## Sr2SeI2 in R-3m, #166, with the lattice vectors of Sr2TeI2
DD-RSH-CAM results
theoretical E_gap: 5.10 eV

## C13H11Br2N2Sb in Cm, #8
DD-r²SCANH results
theoretical E_gap: 4.18 eV